## amorphous InGaZnO4, In atom (neighbours O at 2.04, 2.04, 2.14, 2.15 and 2.31 Å; nearest metal Ga at 2.84 Å; 2.7 Å from the defect) at interstitial H (charge +1; as a hydroxyl; nearest metals Ga at 2.4 Å, Ga at 2.6 Å, In at 2.7 Å, In at 2.8 Å and In at 2.8 Å)
HSE06 ΔSCF on r2SCAN geometries results
remark: not checked against measurements; a learned potential made the glass; without the cell's charged background, about 0.2 eV higher per unit of positive charge
ΔBE(In 3d) relative to the In mean in the defect-free film: 0.68 eV